Simulation summary

formula & symmetry & system & experimental value & theory & remark & result \\
\hline
InSb (F-43m) with Se on 1.56% of the Sb sites (2.3×10²⁰ cm⁻³) & - & periodic array of neutral dopants, at the undoped r2SCAN+rVV10 lattice, no spin-orbit coupling & - & LAK on r²SCAN geometries & the same calculation in HSE06 missed its lab check & increase in the optical gap ΔEg,opt (undoped host, rigid bands, equal electron density) 0.809 eV; optical mass m_opt of the unperturbed host bands filled to the same electron concentration 0.165 mₑ; unscreened plasma energy of the undoped host in the rigid-band approximation at the same electron concentration 1.37 eV \\
a-In–Ga–Zn–O with cation ratio In:Ga:Zn = 3:1:1 & - & O atom (bonded to 3 In and 1 Zn; 3.46 Å from the defect) at interstitial H (charge -1; as H on metal; nearest metals Zn at 1.6 Å, In at 2.0 Å, In at 2.7 Å, Ga at 3.1 Å and In at 3.4 Å) & - & DFT (r2SCAN) & such values missed their lab check; a learned potential made the glass; usually not the lowest form at this charge; the sign means little, as η is near 1 & ¹⁷O quadrupolar coupling constant C_Q 2.27 MHz; electric field gradient asymmetry parameter 1 \\
zinc-blende CdTe & F-43m & Cr on Cd's site, net spin 4 μB at charge 0 and 5 μB at charge -1 & CdTe (F-43m): defect level above the valence band = 1.3 eV (for Cr, single acceptor (0/-)) & DD-r²SCAN & - & (0/-) defect level above the top of the valence band 1.45 eV; (0/-) defect level below the bottom of the conduction band 0.35 eV \\
Re & P6_3/mmc & [10-10] tensile deformation with full transverse and shear relaxation & - & DFT (r2SCAN) & in r2SCAN the structure is unstable, or nearly so, even before it's strained & lateral strain normal to both the tensile axis and [-12-10] at 1% elongation -0.2 %; lateral strain normal to both the tensile axis and [-12-10] at 2.5% elongation -0.6 %; lateral strain normal to both the tensile axis and [-12-10] at 5% elongation -1.3 %; lateral strain normal to both the tensile axis and [-12-10] at 7.5% elongation -2.0 %; lateral strain normal to both the tensile axis and [-12-10] at 10% elongation -2.8 %; lateral strain normal to both the tensile axis and [-12-10] at 12.5% elongation -3.6 % \\